Calculated properties

| Formula | Symmetry | System | Functional | Remark | Density of states within about 0.4 eV of the Fermi level [states/eV per atom] |
|---|---|---|---|---|---|
| Rb2NbCl6 | Fm-3m | Te substituting for Cl, 1 in 24 | HSE06 | doubtful: the cells may be in different spin or electronic states, so their differences needn't come from the stated change | 0.341 |